Simulation summary

crystal	case	theory	remark	distance from adsorbate C to the bonded surface Ru atom [Å]	distance from adsorbate C to the bonded surface Al atom [Å]	vertical offset Δz from the highest non-H atom of the pre-adsorption surface [Å]
clean RuAl(110) surface	C atom (bonded to 2 Ru and 2 Al of the surface) of reacted CF (split into C (on Al and Ru) and F (on Al and Ru)), adsorbed at an areal density of 1.00/nm²	r2SCAN+rVV10	other products may be lower	1.85	2.36	1.1